Compound & Case & Method & Remark & Segregation energy from a substitutional site in bulk Cu (negative if bound) [eV] \\
\hline
Mn segregated at the Σ9 (221)[1$\bar{1}$0] symmetric tilt grain boundary in fcc Cu & replacing Cu at the most open boundary site, coverage of one solute atom per 0.77 nm² & r2SCAN & this method missed its lab check & -0.11 \\